CuHg2AlS4 (space group I-4, tetragonal) | HSE06 | theoretical lowest direct bandgap: 1.339 eV | hole effective mass m_h* harmonically averaged over directions: 0.391 mₑ